Calculated properties

Crystal, System, Functional, Transition level above valence band (0/-2) [eV]
zincblende indium monophosphide, Be_In–Mg_In pair, r2SCAN, 0.00